At the PET-OMat-S (machine-learned potential) level, HfZrSi2O8 (#119) (uniaxial strain ε = -2.4% along [100]) shows an E_strained − E_unstrained of 7.203 meV per atom and a σ_uniaxial (tensile > 0) of -8.924 GPa. At the SevenNet-l3i5 (machine-learned potential) level, niobium stannide (Nb3Sn) (#221) (biaxial ε_∥ = -0.5%, (111) plane) shows an E_strained − E_unstrained of 0.271 meV per atom and an average in-plane normal stress (+ tensile, − compressive) of -0.458 GPa.